When an O atom (bonded to 1 In, 2 Ga and 1 Zn; 2.90 Å from the defect) at an O vacancy holding two H (charge +2; as one H on metal and a hydroxyl; the missing O was bonded to 2 In, 1 Ga and 1 Zn; nearest metals In at 2.0 Å, Zn at 2.1 Å, Ga at 2.3 Å, In at 2.8 Å and Zn at 3.2 Å) in non-crystalline InGaZnO4 is calculated with HSE06 on r2SCAN geometries (remark: such values missed their lab check; a learned potential made the glass), the quadrupole coupling C_Q of ¹⁷O is -2.73 MHz.

When a surface O atom (bonded to Si, and to Zr of the adsorbate; 0.4 Å below the adsorbate-free surface's top heavy atom) beside the adsorbed product of the step O-H* + Zr(NMe2)4 → O-Zr(NMe2)3* + HNMe2 on α-cristobalite SiO2(101) surface with 4.9 single silanol groups per nm² (adsorption density 0.61 nm⁻²) is calculated with r2SCAN+rVV10 (remark: the product may have lower forms), the bond length O-Si is 1.59 Å and the bond length O-Zr (to the adsorbate) is 2.01 Å.

We ran RPBE//r2SCAN+rVV10 on the reaction OH* + EtSH → SEt* + H2O (surface group's replacement) on hydroxylated MgO(111) at a bridging OH density of 13.1 nm⁻² (slab model with a 0.91 nm² lateral cell) (remark: not checked against measurements; the product isn't quite the equation's) and found that its reaction energy (from the separated reactants to the separated products) is 1.10 eV.

We ran LAK on r2SCAN geometries on a Ga atom (bonded to 5 O at 1.82 to 2.03 Å) in amorphous InGaO_x (In/Ga = 1/2) (pristine, quenched model 1) (remark: such values missed their lab check; a learned potential made the glass) and found that its quadrupole coupling C_Q of ⁷¹Ga is -35.9 MHz.

When vacancies created by randomly removing Ti atoms in titanium trialuminide (space group I4/mmm) (6.2 point defects per 100 sites of the D0₂₂ lattice, corresponding to 25% of the titanium sites, atomic motion neglected, mean over crystal directions) is calculated with LDA + Kubo-Greenwood on PBEsol geometries (remark: not checked against measurements), the residual resistivity is 138 μΩ cm and the residual resistivity per defect concentration is 22 μΩ cm per % of sites.

When the band of the bend of GeH bonded to three Ge (8 modes per cell) at the reacting site before the step Ge-H* + Hf(NMe2)4 → Ge-Hf(NMe2)3* + HNMe2 on Ge(100)-(2×1):H with one H bonded to each Ge of every dimer (computational cell 1.3 nm² in area) is calculated with r2SCAN+rVV10, the harmonic wavenumber (intensity-weighted mean) is 551 cm-1 and the harmonic wavenumber with D in place of H is 394 cm-1.

We ran RPBE + defect scattering theory on interstitial Si in scandium monosilicide (space group Cmcm) (remark: not checked against measurements) and found that its residual resistivity in the dilute limit (averaged over directions) is 46.4 μΩ cm per at.%.

When an O atom (bonded to 2 In and 2 Ga at 1.90 to 2.37 Å) in amorphous In-Ga oxide (In:Ga = 1:1) (defect-free, quenched sample 4) is calculated with HSE06 on r2SCAN geometries (remark: such values missed their lab check; a learned potential made the glass), the quadrupole coupling C_Q of ¹⁷O is 2.68 MHz.

When an O atom (neighbours Zn at 1.95 Å (which has 4 O), In at 2.03 Å (5 O), In at 2.09 Å (5 O)) in amorphous indium gallium zinc oxide with an atomic ratio of In:Ga:Zn = 3:1:2 (quench 4, defect-free, rearranged to lower energy, 1 eV broadening, energies calibrated to expt. ZnO peak) is calculated with r2SCAN with a full core hole (remark: such values missed their lab check; a learned potential made the glass), the onset of the O K-edge absorption (where the cross-section reaches 0.25 Mb) is 531.13 eV, the centroid of the O K-edge absorption (over 528 to 548 eV) is 538.46 eV, the peak energy of the O K-edge absorption (1st of 3 peaks) is 532.9 eV, the peak energy of the O K-edge absorption (2nd of 3 peaks) is 535.8 eV and the peak energy of the O K-edge absorption (3rd of 3 peaks) is 544.7 eV.

We ran LAK ΔSCF on r2SCAN geometries on an O atom (bonded to 3 Hf at 2.01 to 2.27 Å; 1.7 Å from the defect's centre; 3.5 Å into the amorphous HfO2 from the electrode's outer plane) at an O vacancy (2.0 Å into the amorphous HfO2 from the electrode's outer plane) in a stack of TiN(001)–amorphous HfO2–TiN(001) junction (remark: atoms' shifts narrowly missed their lab check; one small model of the interface; the stack has a lower, rebuilt form; the shift's zero is unsure by a few tenths of an eV) and found that its core-level O 1s binding-energy shift (relative to the mean line 3 to 5.5 Å from the metal in the amorphous HfO2 without the defect) is -0.04 eV.

We ran rev-vdW-DF2 on the reaction Ta((CH3)3CN)(NH2)* → Ta((CH3)3CN)(NH)* + H* on N-terminated ε-TaN(10-11) (remark: this method puts whole depositions too far uphill) and found that its reaction energy (each species adsorbed separately) is -0.67 eV.

We ran DD-r2SCAN on a N-on-O substitution in β-gallium oxide (space group C2/m) (O sublattice position coordinated by 3 Ga atoms, mean separation 1.87 Å, total spin magnetization 1 μB (charge state +2), 0 μB (charge state +1), metastable state of the +2 defect) and found that its transition level above valence band (+2/+1) is 0.71 eV and its transition level below conduction band (+2/+1) is 4.83 eV.

We ran harmonic transition-state theory on r2SCAN+rVV10//rev-vdW-DF2 on the elementary step WOCl4* + B* → WOCl3* + BCl* on W(110) (remark: the same calculation in rev-vdW-DF2 missed its lab check on barriers; the barrier may be far too high, as the path may not begin at the reactant's lowest pose) and found that its log10 of the forward rate constant in s⁻¹ (200 °C, per site at unit coverages) is 5.0, its log10 of the forward rate constant in s⁻¹ (300 °C, per site at unit coverages) is 6.4, its log10 of the forward rate constant in s⁻¹ (400 °C, per site at unit coverages) is 7.3 and its log10 of the backward rate constant in s⁻¹ (300 °C, per site at unit coverages) is 1.1.

When an isolated pair of neutral S and K atoms (lowest electronic state found, relative to the separate atoms) is calculated with scalar-relativistic LDA (remark: not checked against measurements), the interaction energy (1 Å apart) is 80.32 eV, the interaction energy (1.1 Å apart) is 50.57 eV, the interaction energy (1.2 Å apart) is 32.21 eV, the interaction energy (1.3 Å apart) is 20.89 eV, the interaction energy (1.4 Å apart) is 13.90 eV and the interaction energy (1.5 Å apart) is 9.176 eV.

When a freestanding (100) thin film (t = 0.66 nm) of cobalt monosilicide (space group P2_13) (film of 12 atomic layers, two mixed Co/Si surfaces cut 0.87 Å above the underlying Co/Si layer, top surface covered with an ordered nitrogen adlayer of 5.2 atoms nm⁻²) is calculated with r2SCAN (remark: magnetic here, unlike the bulk, perhaps spuriously), the relaxed interlayer spacing (layers 1 and 2 from the top, negative as they have swapped) is -0.106 Å, the relaxed interlayer spacing (layers 2 and 3 from the top) is 0.751 Å and the relaxed interlayer spacing (layers 3 and 4 from the top) is 0.200 Å.

We ran rev-vdW-DF2 on a tungsten disilicide(102) slab (space group I4/mmm) (outer planes as cut: Si/W/Si/Si at depths of 0.0/0.4/0.8/1.2 Å, axes: 3.2 × 3.2 × 7.9 Å) (remark: not checked against measurements) and found that its work function is 4.9 eV. As measured, WSi2 (I4/mmm) has a work function of 4.62 eV.